Simulation summary

* V2MoO8 (Cmm2): r²SCAN+rVV10 (remark: no self-trapped carrier was found) EST (electron) 0.00 eV